Calculated properties

Calculations on Cu3Hf2Pd4 [C2/m] with r²SCAN yield an absorption of a small sphere in water (400 to 700 nm) of 12 μm²/μm³ and an absorption of a small sphere in water (700 to 1350 nm) of 5.9 μm²/μm³.
With r²SCAN, we obtain for CoInZnZr [F-43m] an absorption of a small sphere in water (400 to 700 nm) of 12 μm²/μm³ and an absorption of a small sphere in water (700 to 1350 nm) of 4.0 μm²/μm³.
With r²SCAN, we obtain for Al6PtZn2 [Immm] an absorption of a small sphere in water (400 to 700 nm) of 8.2 μm²/μm³ and an absorption of a small sphere in water (700 to 1350 nm) of 9.2 μm²/μm³.
With r²SCAN, we obtain for Al3BTa5 [P63/mcm] an absorption of a small sphere in water (400 to 700 nm) of 13 μm²/μm³ and an absorption of a small sphere in water (700 to 1350 nm) of 4.6 μm²/μm³.
Calculations on TcTiW [Cmcm] with r²SCAN yield an absorption of a small sphere in water (400 to 700 nm) of 7.7 μm²/μm³ and an absorption of a small sphere in water (700 to 1350 nm) of 4.0 μm²/μm³.
With r²SCAN, we obtain for CuMg2Zr [P4mm] an absorption of a small sphere in water (400 to 700 nm) of 14 μm²/μm³ and an absorption of a small sphere in water (700 to 1350 nm) of 6.5 μm²/μm³.
Calculations on Ag2Zn4Ga [C2/m] with r²SCAN yield an absorption of a small sphere in water (400 to 700 nm) of 9.7 μm²/μm³ and an absorption of a small sphere in water (700 to 1350 nm) of 3.4 μm²/μm³.
With r²SCAN, we obtain for As3PSc4 [Cmmm] an absorption of a small sphere in water (400 to 700 nm) of 12 μm²/μm³ and an absorption of a small sphere in water (700 to 1350 nm) of 3.8 μm²/μm³.